{"compound": "molybdenum (100) (clean starting surface, added nitrogen coverage 1.3 nm⁻²)", "system": "recoil ejection of Mo from the surface, outward normal kick of 6.792 eV, Mo site with 9 Mo-Mo and 1 Mo-N bonds to the surface, 0.60 Å down from the uppermost atom, 0.79 nm² surface cell at 0 K, one trajectory", "method": "r2SCAN molecular dynamics", "normal kinetic energy of the Mo atom at 169.25 fs [eV]": 0.53, "normal kinetic energy of the Mo atom at 222.58 fs [eV]": 0.35}